With r²SCAN+rVV10, we obtain for the reaction N-H* + Ru(acac)2(CO)2 → N-Ru(acac)(CO)2* + Hacac (Ru(acac)2(CO)2 = bis(acetylacetonato)dicarbonylruthenium) on a-Si3N4 with 4.3 NH2/nm² and 4.3 NH/nm² (2.33 nm² surface unit cell) (remark: its edge-sharing tetrahedra may be unusually reactive; one patch of a glass that a learned potential made; the slab has a lower form) a product-state length of the newly formed Ru–N bond of 1.94 Å.